At the PBE+D3 level, orthorhombic GaNdO₃ shows a highest Γ-point phonon frequency including LO-TO splitting of 657 cm^-1.
At the B3LYP level, WAg₂O₄ (Pnn2) shows a highest Γ-point phonon frequency including LO-TO splitting of 904 cm^-1.
According to r²SCANh, AlTa₄C₃ MAX phase (remark: the same as without the splitting, since it is a metal in r²SCANh) has a highest Γ-point phonon frequency including LO-TO splitting of 691 cm^-1.
When RbF (Fm-3m) is measured, the zone-centre LO phonon is 286 cm⁻¹ (infrared reflectivity oscillator fit). At the B3LYP level, B1 RbF shows a highest Γ-point phonon frequency including LO-TO splitting of 259 cm^-1 and a longitudinal optical phonon frequency at the Γ point of 259 cm^-1.